Ga4RhCo3 (space group Pmmm, #47) was studied in r²SCAN, where its Co 3d projected DOS at the Fermi level (states/eV per Co atom) equals 0.46, its Rh 4d projected DOS at the Fermi level (states/eV per Rh atom) equals 0.30, its Ga 4s projected DOS at the Fermi level (states/eV per Ga atom) equals 0.014 and its Ga 4p projected DOS at the Fermi level (states/eV per Ga atom) equals 0.12.

AlCo2La2C (space group Immm, #71) was studied in r²SCAN, where its La 5d projected DOS at the Fermi level (states/eV per La atom) equals 0.67, its La 4f projected DOS at the Fermi level (states/eV per La atom) equals 0.060, its Co 3d projected DOS at the Fermi level (states/eV per Co atom) equals 0.55, its Al 3p projected DOS at the Fermi level (states/eV per Al atom) equals 0.40 and its C 2p projected DOS at the Fermi level (states/eV per C atom) equals 0.15.

Sn2Pd6P (space group P-62m, #189) was studied in r²SCAN, where its Pd 4d projected DOS at the Fermi level (states/eV per Pd atom) equals 0.12, its Sn 5s projected DOS at the Fermi level (states/eV per Sn atom) equals 0.045, its Sn 5p projected DOS at the Fermi level (states/eV per Sn atom) equals 0.23 and its P 3p projected DOS at the Fermi level (states/eV per P atom) equals 0.21.

Within r²SCAN, TiHfCN (space group R3m, #160) is found to have a Hf 5d projected DOS at the Fermi level (states/eV per Hf atom) of 0.27, a Ti 3d projected DOS at the Fermi level (states/eV per Ti atom) of 0.68, a C 2p projected DOS at the Fermi level (states/eV per C atom) of 0.099 and a N 2p projected DOS at the Fermi level (states/eV per N atom) of 0.12.

Bi3Sn2Ba3 (space group C2/m, #12) was studied in r2SCAN+rVV10, where its Ba 5d projected DOS at the Fermi level (states/eV per Ba atom) equals 0.26, its Sn 5s projected DOS at the Fermi level (states/eV per Sn atom) equals 0.053, its Sn 5p projected DOS at the Fermi level (states/eV per Sn atom) equals 0.53, its Bi 6s projected DOS at the Fermi level (states/eV per Bi atom) equals 0.040 and its Bi 6p projected DOS at the Fermi level (states/eV per Bi atom) equals 0.57.

Nb2NiLaN4 (space group Cmcm, #63) was studied in r²SCAN, where its La 5d projected DOS at the Fermi level (states/eV per La atom) equals 0.025, its La 4f projected DOS at the Fermi level (states/eV per La atom) equals 0.014, its Ni 3d projected DOS at the Fermi level (states/eV per Ni atom) equals 0.18, its Nb 4d projected DOS at the Fermi level (states/eV per Nb atom) equals 0.23 and its N 2p projected DOS at the Fermi level (states/eV per N atom) equals 0.051.

Y6As3P2S (space group C2/m, #12) was studied in r²SCAN, where its Y 4d projected DOS at the Fermi level (states/eV per Y atom) equals 0.25, its As 4s projected DOS at the Fermi level (states/eV per As atom) equals 0.001, its As 4p projected DOS at the Fermi level (states/eV per As atom) equals 0.056, its P 3p projected DOS at the Fermi level (states/eV per P atom) equals 0.051 and its S 3p projected DOS at the Fermi level (states/eV per S atom) equals 0.035.

Al2RhCo (space group P4/mmm, #123) was studied in r²SCAN, where its Co 3d projected DOS at the Fermi level (states/eV per Co atom) equals 0.25, its Rh 4d projected DOS at the Fermi level (states/eV per Rh atom) equals 0.16 and its Al 3p projected DOS at the Fermi level (states/eV per Al atom) equals 0.10.

Cu2PtSn (space group Pmmn) was studied in r²SCAN, where its Cu 3d projected DOS at the Fermi level (states/eV per Cu atom) equals 0.12, its Pt 5d projected DOS at the Fermi level (states/eV per Pt atom) equals 0.30, its Sn 5s projected DOS at the Fermi level (states/eV per Sn atom) equals 0.12 and its Sn 5p projected DOS at the Fermi level (states/eV per Sn atom) equals 0.44.

Within r2SCAN+rVV10, ordered In0.75Al0.25Te (space group Pmn21, #31) is found to have an In 5s projected DOS at the Fermi level (states/eV per In atom) of 0.22, an In 5p projected DOS at the Fermi level (states/eV per In atom) of 0.11, an Al 3p projected DOS at the Fermi level (states/eV per Al atom) of 0.080, a Te 5s projected DOS at the Fermi level (states/eV per Te atom) of 0.016 and a Te 5p projected DOS at the Fermi level (states/eV per Te atom) of 0.20.

Within r²SCAN, Pd2Ca4Ba (space group Ima2, #46) is found to have a Ba 5d projected DOS at the Fermi level (states/eV per Ba atom) of 1.16, a Ca 3d projected DOS at the Fermi level (states/eV per Ca atom) of 0.46 and a Pd 4d projected DOS at the Fermi level (states/eV per Pd atom) of 0.073.

Ni8ScCa3 (space group R3m, #160) was studied in r²SCAN, where its Ca 3d projected DOS at the Fermi level (states/eV per Ca atom) equals 0.33, its Sc 3d projected DOS at the Fermi level (states/eV per Sc atom) equals 0.80 and its Ni 3d projected DOS at the Fermi level (states/eV per Ni atom) equals 0.93.

La8P3OTe4 (space group R-3m, #166) was studied in r2SCAN+rVV10, where its La 5d projected DOS at the Fermi level (states/eV per La atom) equals 0.66, its La 4f projected DOS at the Fermi level (states/eV per La atom) equals 0.098, its P 3p projected DOS at the Fermi level (states/eV per P atom) equals 0.058, its O 2p projected DOS at the Fermi level (states/eV per O atom) equals 0.033, its Te 5s projected DOS at the Fermi level (states/eV per Te atom) equals 0.002 and its Te 5p projected DOS at the Fermi level (states/eV per Te atom) equals 0.072.

Al2In2Ba3 (space group C2/m, #12) was studied in r²SCAN, where its Ba 5d projected DOS at the Fermi level (states/eV per Ba atom) equals 0.48, its In 5s projected DOS at the Fermi level (states/eV per In atom) equals 0.022, its In 5p projected DOS at the Fermi level (states/eV per In atom) equals 0.64 and its Al 3p projected DOS at the Fermi level (states/eV per Al atom) equals 0.36.

Within r²SCAN, MgPd2 (space group Pnma) is found to have a Pd 4d projected DOS at the Fermi level (states/eV per Pd atom) of 0.14.

Y8P4S3 (space group C2/m, #12) was studied in r²SCAN, where its Y 4d projected DOS at the Fermi level (states/eV per Y atom) equals 0.68, its P 3p projected DOS at the Fermi level (states/eV per P atom) equals 0.085 and its S 3p projected DOS at the Fermi level (states/eV per S atom) equals 0.072.

ThIr2Si2 (space group P4/nmm) was studied in r²SCAN, where its Th 6d projected DOS at the Fermi level (states/eV per Th atom) equals 1.01, its Th 5f projected DOS at the Fermi level (states/eV per Th atom) equals 0.29, its Ir 5d projected DOS at the Fermi level (states/eV per Ir atom) equals 0.29 and its Si 3p projected DOS at the Fermi level (states/eV per Si atom) equals 0.24.

Within r²SCAN, SnRhNiMn (space group I-4m2, #119) is found to have a Mn 3d projected DOS at the Fermi level (states/eV per Mn atom) of 0.22, a Ni 3d projected DOS at the Fermi level (states/eV per Ni atom) of 0.33, a Rh 4d projected DOS at the Fermi level (states/eV per Rh atom) of 0.38, a Sn 5s projected DOS at the Fermi level (states/eV per Sn atom) of 0.037 and a Sn 5p projected DOS at the Fermi level (states/eV per Sn atom) of 0.31.

Within r2SCAN+rVV10, InPdTe4 (space group C2/m, #12) is found to have a Pd 4d projected DOS at the Fermi level (states/eV per Pd atom) of 0.26, an In 5s projected DOS at the Fermi level (states/eV per In atom) of 0.040, an In 5p projected DOS at the Fermi level (states/eV per In atom) of 0.12, a Te 5s projected DOS at the Fermi level (states/eV per Te atom) of 0.025 and a Te 5p projected DOS at the Fermi level (states/eV per Te atom) of 0.54.

Within r2SCAN+rVV10, MnEuFrSe3 (space group Cmcm, #63) is found to have a Eu 5d projected DOS at the Fermi level (states/eV per Eu atom) of 0.056, a Eu 4f projected DOS at the Fermi level (states/eV per Eu atom) of 1.89, a Mn 3d projected DOS at the Fermi level (states/eV per Mn atom) of 0.24 and a Se 4p projected DOS at the Fermi level (states/eV per Se atom) of 0.44.

Within r2SCAN+rVV10, Ag3SF6 (space group Cmc21, #36) is found to have an Ag 4d projected DOS at the Fermi level (states/eV per Ag atom) of 0.020, a S 3p projected DOS at the Fermi level (states/eV per S atom) of 0.002 and a F 2p projected DOS at the Fermi level (states/eV per F atom) of 0.008.

Within r²SCAN, Ga7CuBa2 (space group P-4m2, #115) is found to have a Ba 5d projected DOS at the Fermi level (states/eV per Ba atom) of 0.30, a Cu 3d projected DOS at the Fermi level (states/eV per Cu atom) of 0.11, a Ga 4s projected DOS at the Fermi level (states/eV per Ga atom) of 0.030 and a Ga 4p projected DOS at the Fermi level (states/eV per Ga atom) of 0.24.

Within r²SCAN, Mo2YGe2C (space group P4/mmm, #123) is found to have an Y 4d projected DOS at the Fermi level (states/eV per Y atom) of 0.36, a Mo 4d projected DOS at the Fermi level (states/eV per Mo atom) of 0.92, a Ge 4s projected DOS at the Fermi level (states/eV per Ge atom) of 0.024, a Ge 4p projected DOS at the Fermi level (states/eV per Ge atom) of 0.20 and a C 2p projected DOS at the Fermi level (states/eV per C atom) of 0.21.

Within r²SCAN, PtHfY (space group Pnma, #62) is found to have an Y 4d projected DOS at the Fermi level (states/eV per Y atom) of 0.77, a Hf 5d projected DOS at the Fermi level (states/eV per Hf atom) of 0.74 and a Pt 5d projected DOS at the Fermi level (states/eV per Pt atom) of 0.14.

Zr7Hf2Sc (space group Immm, #71) was studied in r²SCAN, where its Sc 3d projected DOS at the Fermi level (states/eV per Sc atom) equals 0.68, its Hf 5d projected DOS at the Fermi level (states/eV per Hf atom) equals 0.62 and its Zr 4d projected DOS at the Fermi level (states/eV per Zr atom) equals 0.91.

ZrCrAl (space group Imma) was studied in r²SCAN, where its Zr 4d projected DOS at the Fermi level (states/eV per Zr atom) equals 0.89, its Cr 3d projected DOS at the Fermi level (states/eV per Cr atom) equals 0.46 and its Al 3p projected DOS at the Fermi level (states/eV per Al atom) equals 0.18.

Within r²SCAN, Ag4Mg4Ba5 (space group I4/m, #87) is found to have a Ba 5d projected DOS at the Fermi level (states/eV per Ba atom) of 1.12 and an Ag 4d projected DOS at the Fermi level (states/eV per Ag atom) of 0.035.

Pt3Pd5 (space group R-3m, #166) was studied in r²SCAN, where its Pd 4d projected DOS at the Fermi level (states/eV per Pd atom) equals 1.63 and its Pt 5d projected DOS at the Fermi level (states/eV per Pt atom) equals 1.58.

Pd5Ni2Mo (space group Pbam, #55) was studied in r²SCAN, where its Mo 4d projected DOS at the Fermi level (states/eV per Mo atom) equals 1.55, its Ni 3d projected DOS at the Fermi level (states/eV per Ni atom) equals 0.75 and its Pd 4d projected DOS at the Fermi level (states/eV per Pd atom) equals 0.46.

Within r²SCAN, SrRh3Sb2 (space group C2/m) is found to have a Sr 4d projected DOS at the Fermi level (states/eV per Sr atom) of 0.25, a Rh 4d projected DOS at the Fermi level (states/eV per Rh atom) of 0.62, a Sb 5s projected DOS at the Fermi level (states/eV per Sb atom) of 0.023 and a Sb 5p projected DOS at the Fermi level (states/eV per Sb atom) of 0.32.

Ga4Ir2La3 (space group C2/m, #12) was studied in r²SCAN, where its La 5d projected DOS at the Fermi level (states/eV per La atom) equals 0.90, its La 4f projected DOS at the Fermi level (states/eV per La atom) equals 0.088, its Ir 5d projected DOS at the Fermi level (states/eV per Ir atom) equals 0.43, its Ga 4s projected DOS at the Fermi level (states/eV per Ga atom) equals 0.057 and its Ga 4p projected DOS at the Fermi level (states/eV per Ga atom) equals 0.41.

Al3Fe4Nb (space group P4/mmm, #123) was studied in r²SCAN, where its Nb 4d projected DOS at the Fermi level (states/eV per Nb atom) equals 0.25, its Fe 3d projected DOS at the Fermi level (states/eV per Fe atom) equals 0.94 and its Al 3p projected DOS at the Fermi level (states/eV per Al atom) equals 0.21.